Simulation summary

Compound & Symmetry & Method & Result \\
\hline
Sc₆AuAs₂Se₃ & No. 12 & r2SCAN meta-GGA & reflection dip wavelength λ_dip 570 nm; dip reflectivity R_dip 28 % \\
RaSrCl₄ & No. 123 & r2SCAN+rVV10 & formation energy per atom -2.92 eV atom⁻¹ \\
NiCu₅Au₄ & No. 123 & r2SCAN meta-GGA & product of resistivity and electron mean free path along the least favourable axis 11.2 ×10⁻¹⁶ Ω m² \\
Rh₃Ir₃Pt & No. 148 & r2SCAN meta-GGA & avg. Im ε_inter for λ from 800 to 2500 nm 80 \\